formula; symmetry; case; method; remark; result
amorphous In-Ga-Zn oxide (In:Ga:Zn = 4:1:1); -; O atom (bonded to 3 In and 1 Ga at 2.07 to 2.22 Å), defect-free, quenched sample 2; HSE06 on r²SCAN geometries; "such values missed their lab check; a learned potential made the glass"; ¹⁷O C_Q -2.06 MHz
amorphous Al2O3 with 7.2 OH per nm²; -; reaction O-H* + SiH3(nBu) → O-SiH2(nBu)* + H2 (SiH3(nBu) = butylsilane), 1.11 nm² cell, gas at 10 Pa; transition-state theory on HSE06-D3(BJ)//r²SCAN+rVV10; "r2SCAN+rVV10 missed its lab check on sticking probabilities; a higher saddle may lie on the way; includes a surface proton's move; one patch of a glass that a learned potential made; the slab has a lower form"; "log10 of the net turnover frequency in s⁻¹ at 150 °C, neglecting competing reactions -2.1; log10 of the net turnover frequency in s⁻¹ at 250 °C, neglecting competing reactions -2.2; log10 of the net turnover frequency in s⁻¹ at 350 °C, neglecting competing reactions -2.2; log10 of the net turnover frequency in s⁻¹ at 450 °C, neglecting competing reactions -2.2"
aqueous cleavage of the Si-O bond of Si(OSi(OH)3)2(OH)-OSi(OH)3 (a cluster model of SiO2) by OH⁻; -; associative attack at 1 molar etchant, with 3 more water molecules included explicitly; ωB97M-V/SMD//B3LYP-D4; "this method missed its lab check; the change with temperature is unreliable"; "effective activation Gibbs energy at 80 °C (maximum rise above the lowest preceding minimum, reactants included) 63.8 kJ mol⁻¹; log10 of the per-bond transition state theory rate in s⁻¹ at 80 °C in 1 M etchant 3.4"
amorphous Si-O-C network in which 9% of the atoms are C and none are H (model stoichiometry Si42C10O64); -; one N2 molecule, lowest-energy solute site in one amorphous cell, centred 3.27 Å from the nearest atom of the solute-free host, minimum solute–host separation r(N–O) = 3.07 Å; r²SCAN on r²SCAN+rVV10 geometries; "not checked against measurements; the glass is a bond-switching model; for the intact gas, which may also react with the glass"; insertion energy (from the gas phase, negative when bound) -0.07 eV
indium zinc oxide (amorphous, 1 In per 5 Zn); -; "O atom (neighbours Zn at 1.93 Å (which has 4 O), Zn at 1.96 Å (4 O), In at 2.12 Å (5 O); 2.46 Å from the defect) at interstitial H (charge -1; as H on metal; nearest metals Zn at 1.6 Å, Zn at 1.7 Å, Zn at 2.7 Å, Zn at 2.8 Å and In at 2.8 Å)"; HSE06 ΔSCF on r²SCAN geometries; "not checked against measurements; a learned potential made the glass; usually not the lowest form at this charge; without the cell's charged background, about 0.2 eV higher per unit of positive charge"; EB(O 1s) − ⟨EB(O 1s, defect-free film)⟩ -0.41 eV
Ti_Ta defect 4.6 Å below the Ta(110) surface; -; -; BEEF-vdW on rescaled rev-vdW-DF2 geometries; the same calculation in rev-vdW-DF2 missed its lab check on pure metals; energy to replace one tantalum atom with titanium using the elemental solids as reservoirs 0.18 eV
rutile-phase TiO2; -; (110) film strained 25% of the way to the lattice of RuO2, space group Cmmm; DD-PBE0 on r²SCAN+rVV10 geometries; "not checked against measurements; its symmetry isn't settled"; theoretical band-gap energy 2.96 eV
formation of CHOH* and H* from adsorbed CH2OH on (010)-oriented ScSi with Sc/Si surface termination (Miller indices for c < a < b); -; -; rev-vdW-DF2; -; "transition-state C–H bond length for the bond being broken 1.73 angstrom; ν‡ (magnitude of the imaginary frequency, fixed slab) 884 cm-1; Bader charge on the adsorbate in the transition state (net) -1.28 e; zero-point energy contribution to the forward activation barrier -0.18 eV"
reaction GeF4(OH2)(g) → GeF4(g) + H2O(g); -; -; PBE0-D3(BJ)//ωB97X-D3(BJ); not checked against measurements; ΔE_diss(0 K) 0.28 eV
amorphous InGaZnO4 (cooled at 270 K/ps); -; "In atom (neighbours O at 2.07, 2.07, 2.13, 2.36 and 2.38 Å; nearest metal Ga at 2.96 Å), defect-free, quenched sample 7"; r²SCAN ΔSCF; "not checked against measurements; a learned potential made the glass"; EB(In 3d) − ⟨EB(In 3d, defect-free film)⟩ 0.31 eV
hydrolysis of the Si–O bond in the SiO2 cluster model Si(OH)3-OSiH3 by H2O in aqueous solution; -; 6 additional explicit water molecules, pure water, associative mechanism; LC-ωPBE-D3(BJ)/SMD//B3LYP-D4; "this method missed its lab check; the change with temperature is unreliable"; "log10 of the pseudo-first-order Eyring rate constant per bond in s⁻¹ at 80 °C in pure water -0.4; log10 of the pseudo-first-order Eyring rate constant per bond in s⁻¹ at 160 °C in pure water 0.0"
silicon dioxide; P3_121; α-quartz, uniaxial compression along [0001], all other stress components relaxed; r²SCAN; past the first instability in r2SCAN; "strain energy at 14% compressive strain 89.6 meV per atom; strain energy at 16% compressive strain 116.2 meV per atom; strain energy at 18% compressive strain 145.0 meV per atom; strain energy at 19% compressive strain 159.9 meV per atom; strain energy at 20% compressive strain 175.1 meV per atom; strain energy at 22% compressive strain 206.0 meV per atom"
CHCHCHC(ads) → CHCHC(ads) + CH(ads) on Mo3Si(110) with Si termination; -; -; rev-vdW-DF2; -; "dTS(C–C) of the breaking bond 2.03 angstrom; ν‡ (magnitude of the imaginary frequency, fixed slab) 426 cm-1; Bader charge on the adsorbate in the transition state (net) -2.67 e; zero-point energy contribution to the forward activation barrier -0.08 eV"
ditantalum nitride; P-31m; oxygen trapped by the nitrogen vacancy, energetically preferred N site, 6 Ta in the coordination shell of O; r²SCAN; not checked against measurements; "vacancy trapping energy of interstitial oxygen neglecting zero-point energy (positive when trapping is favorable) 1.87 eV; binding energy Eb between the vacancy and the O interstitial (zero-point vibrations included, positive if binding is favourable) 1.87 eV"
clean Mo(110); -; "HfCl4 adsorbed on a full inhibitor layer of butylphosphonic acid (bound by BuPO3H2 → PC4H10O3* + ½ H2; 5.9 per nm²), 1.54 nm² of surface per supercell"; rev-vdW-DF2//r²SCAN+rVV10; not checked against measurements; molecular adsorption energy (negative if bound) -0.31 eV
Al0.67Sc0.33N in the flat-layer P6_3/mmc-type hexagonal structure (planarity imposed), 2.08% of cation sites occupied by Y; -; zero external stress, random alloy modelled by one Al31Sc16YN48 SQS; r²SCAN+rVV10; -; "mean net Bader charge of Al 2.51 e; mean net Bader charge of Sc 1.88 e; mean net Bader charge of Y 1.93 e; mean net Bader charge of N -2.29 e"
gas-phase EI fragmentation YCl2I + e⁻ → [YClI]⁺ + Cl + 2e⁻; -; -; B2GP-PLYP-D3(BJ)//ωB97X-D3(BJ); not checked against measurements; Eth (thermochemical, 0 K) 11.75 eV
nickel disilicide; Fm-3m; free-standing (100) slab, 0.72 nm thick,, 5 atomic planes, both outermost planes Si, [001] transport at 300 K; PBEsol on rescaled r²SCAN geometries; not checked against measurements; "ballistic conductance per unit width 9.78 G₀/nm; area-specific ballistic conductance G_bal/A 1.05 ×10¹⁵ S/m²; per-area ballistic conductance ratio (G/A)/(G/A)_bulk 1.91; σ/σ_bulk (same constant τ) 2.16"
gaseous SrI2; -; name: strontium diiodide; ωB97X-D3(BJ); -; E_ZPE 0.024 eV
the aqueous cleavage of the Si-O bond of Si(OH)3-OSi(OH)3 (a cluster model of SiO2) by acid hydrolysis with H3O⁺; -; 4 further explicit waters, etchant at 1 mol/L, an alternative to the lowest path found, associative path; ωB97M-V/SMD//B3LYP-D4; "this method missed its lab check; probably too high, as the hydronium must stay beside the bond"; effective activation Gibbs energy at 25 °C (maximum rise above the lowest preceding minimum, reactants included) 83.5 kJ mol⁻¹
Rh self-diffusion along the coincidence interface of Rh(111) with Ti-terminated TiN(111); -; 16:13 surface unit cells, twist angle 13.9°, in-plane strain in TiN of -0.4% and -0.4%; r²SCAN; "this method missed its lab check; an idealized interface"; "Rh vacancy formation energy 1.39 eV; self-interstitial formation energy E_f^SIA of Rh 4.72 eV"
amorphous In-Ga-Zn oxide (In:Ga:Zn = 3:1:1); -; In atom (bonded to 6 O at 2.15 to 2.28 Å), defect-free, quenched sample 2; HSE06 on r²SCAN geometries; "such values missed their lab check, which had only other elements; a learned potential made the glass"; ¹¹⁵In quadrupolar coupling constant C_Q -110 MHz
gaseous Si2H6; -; name: disilane; ωB97X-D3(BJ); -; "q_Hirshfeld(central Si) 0.20 e; partial charge (Hirshfeld) per terminal H on the central Si -0.07 e; Hirshfeld charge of the silyl group 0.00 e"
rock-salt MgO with 1 Be for Mg in 16 formula units; -; (111) film at -2% biaxial strain, space group Cm, pseudocubic axes a ≤ b ≤ c; PBEsol on r²SCAN+rVV10 geometries; this method missed its lab check; "optical dielectric constant along the a axis 3.15; relative permittivity at optical frequencies for E ∥ b 3.15; cc component of the high-frequency dielectric tensor ε∞ 3.16"
Al3Y; P63/mmc; interstitial Y; RPBE + transition-state theory with r²SCAN vibrations; "the same calculation in r2SCAN missed its lab check on diffusion in compounds; a lower path may exist"; lg D of the migrating defect in the [001] direction (c axis), D in cm² s⁻¹, 300 °C -14.4
gas-phase reaction CH2CHCCH → CH2CCCH + H; -; -; a collision-limit estimate on ωB97M-V//PBE0-D3(BJ) with Lindemann falloff; not checked against measurements; log10 of an upper bound on the rate constant in s⁻¹ at 300 °C, in 100 Pa of N2 -21.0
tausonite (STO); -; Zn substituting for Ti; DD-RSH-CAM; -; "(2+/+) double donor level above the valence band 0.71 eV; (2+/+) double donor level below the conduction band 3.56 eV; (+/2-) transition level above the valence band 1.06 eV; (+/2-) transition level below the conduction band 3.21 eV"
gas-phase reaction Zn(OiPr)2 + HF → ZnF(OiPr) + iPrOH; -; -; transition-state theory on ωB97M-V//PBE0-D3(BJ); "not checked against measurements; the saddle lies below the separated products; the reactants first form a complex; the barrier from the reactants' complex may be much higher"; log10(k′/s⁻¹), with k′ the pseudo-first-order rate constant at 100 Pa co-reactant and 400 °C 6.3
rhodium metal; Fm-3m; Pd solute substituting for Rh at the 60° dislocation with Burgers vector 1/2⟨110⟩, slip vector 1/2⟨110⟩ on (111), line sense along ⟨110⟩, one defect per 8.0 Å of dislocation length; r²SCAN on PBEsol geometries; this method missed its lab check in other metals; Eb to the dislocation, positive if attractive 0.24 eV
aqueous cleavage of the Si-N bond of Si(NH2)3-NH2 (a cluster model of silicon nitride) by H2O2 (keeping its O-O bond); -; associative attack at 1 molar etchant, with 3 more water molecules included explicitly; PBE0-D3(BJ)/SMD//B3LYP-D4; this method missed its lab check; "Gibbs free energy of the reactant complex relative to the separated reactants at 25 °C -1.1 kJ mol⁻¹; Gibbs free energy of the first transition state (Si-O bond formation) relative to the separated reactants at 25 °C 49.6 kJ mol⁻¹; G(adduct intermediate) − G(separated reactants) at 25 °C -10.0 kJ mol⁻¹; free energy of the second transition state (Si–N bond breaking) relative to the isolated reactants at 25 °C 4.9 kJ mol⁻¹; relative free energy of the product complex (PC) at 25 °C, with the sum of the isolated reactants set to zero -56.2 kJ mol⁻¹"
diamond cubic silicon; -; diffusion of interstitial Mg, path: the lowest for long-range travel, charge +2; r²SCAN; this method missed its lab check; "Em(ΔV/V0 = -1.5%, hydrostatic strain) 1.129 eV; Em(ΔV/V0 = +1.5%, hydrostatic strain) 1.044 eV; Em at -2% biaxial (001) in-plane strain, most favourable orientation 1.153 eV; Em at +2% biaxial (001) in-plane strain, most favourable orientation 1.011 eV; minimum hopping barrier among orientations at ε = -1% under uniaxial stress σ ∥ [110] 1.076 eV; minimum hopping barrier among orientations at ε = +1% under uniaxial stress σ ∥ [110] 1.045 eV"
an isolated pair of neutral Ti and Pb atoms; -; lowest electronic state found, relative to the separate atoms; scalar-relativistic Hartree-Fock; not checked against measurements; "interaction potential at an internuclear distance of 0.3 Å 10118.3 eV; interaction potential at an internuclear distance of 0.35 Å 6779.3 eV; interaction potential at an internuclear distance of 0.4 Å 4648.3 eV; interaction potential at an internuclear distance of 0.45 Å 3289.9 eV; interaction potential at an internuclear distance of 0.5 Å 2400.6 eV; interaction potential at an internuclear distance of 0.6 Å 1346.3 eV"